First-principles data

We ran r2SCAN+rVV10 on the reaction Br* + H* → HBr(g) (recombinative desorption) at two bonded surface atoms (C-Br and C-H) on otherwise hydrogen-terminated diamond(110) (1.07 nm² slab cell) (remark: the saddle covers only part of the step; the saddle may be that of another motion; the surface rearranged as it relaxed) and found that its d(Br–H) at the TS (bond formed) is 1.48 Å, its R(C-H) in the transition-state geometry, bond broken is 2.08 Å, its R(C-Br) in the transition-state geometry, bond broken is 3.51 Å and its νi(TS), lower bound is 224 cm-1.